DFT results

HfPtNiZn (space group #216) by r2SCAN meta-GGA => lattice parameter along the a axis 6.222 angstrom
TiSnS4 (space group #156) by TPSS => computed width of the largest electronic gap close to EF 0.475 eV, computed ε(lowest unoccupied) − ε(highest occupied) 0.475 eV
(11-20)-oriented ordered NbW0.5Mo0.5C2 surface (space group #156), 5.9 Å thick film by PET-OMat-S (machine-learned potential) => surface energy γ 2.87 J/m²
GaAl5P3As3 (space group #6), neutral phosphorus self-interstitial (P_i), 24-site supercell, all Δμ = 0 relative to the elemental phases by PET-OMat-S (machine-learned potential) => E_form 3.12 eV
ZrCu5Al7 (space group #5), neutral copper on the aluminum site (Cu_Al) (next to 6 Al and 4 Cu), 26-site supercell, all Δμ = 0 relative to the elemental phases by MACE-MPA-0 (machine-learned potential) => E_form -0.37 eV
(110)-oriented CsAlSe2 surface (space group #40), 8.3 Å thick film by HSE06 hybrid DFT => computed bandgap 3.21 eV
cubic Nb3Sn, titanium atom occupying a tin lattice site (Ti_Sn), site fraction 1/8 by r2SCAN meta-GGA => lattice parameter along the a axis 5.294 angstrom, average distance from the impurity site to the 12 nearest atoms 2.923 angstrom, change in average atomic volume -0.585 %
WSe6ICl6 (space group #2), phosphorus atom occupying a selenium lattice site (P_Se) (site 3 of 3), site fraction 1/12 by SOGGA => D(E) averaged from about 0.4 eV below to about 0.4 eV above EF 0.531 states/eV per atom
In2Ga4As5Sb (space group Pm), Fe substituting for Ga (site 1 of 4), 1 in 8 by PET-OMat-S (machine-learned potential) => energy of substitution 1.59 eV
Au3Ag3Al2 (space group P-62m), Cu substituting for Au, 1 in 9 by r2SCAN+SOC => energy of substitution 0.45 eV
FeSb2 (space group Pnnm), (010) surface, 9.6 Å film by r2SCAN+rVV10 => net spin moment 0.54 Bohr magnetons per atom
HfZr2STe5 (space group #8), 2D sheet, 2-layer slab by r2SCAN+rVV10 (remark: doubtful) => workfunction 5.01 eV
Hf4TaSSe9 (space group #1), neutral vacancy on the selenium sublattice (V_Se) (site 8 of 9), 30-site supercell, all Δμ = 0 relative to the elemental phases by r2SCAN+D3(BJ) => E_form 2.80 eV
Ru2RhAl3 (space group P-3m1), (10-10) surface, 18.2 Å film by WC => workfunction 4.37 eV
(010)-oriented TaNbMnB4 surface (space group #44), 4.8 Å thick film by HSE06 hybrid DFT => computed bandgap 0.00 eV
(100)-oriented SrAu2Al2 surface (space group #139), 6.5 Å thick film by rev-vdW-DF2 => D(E) averaged from about 0.2 eV below to about 0.2 eV above EF 0.510 states/eV per atom